a free-standing (101) film of 6 cation layers cut from tetragonal (P42/nmc) HfO2, indexed on a 3.6 × 3.6 × 5.2 Å cell, 1×2 cell, bare by r²SCAN+rVV10 (remark: not checked against measurements; it may have no barrier to the lower form; only metastable) -> cation sublattice layer spacing L1–L2 (L1 at the surface, both faces averaged) 2.890 Å, cation sublattice layer spacing L2–L3 (L1 at the surface, both faces averaged) 2.929 Å, cation sublattice layer spacing L3–L4 (L1 at the surface, both faces averaged) 2.926 Å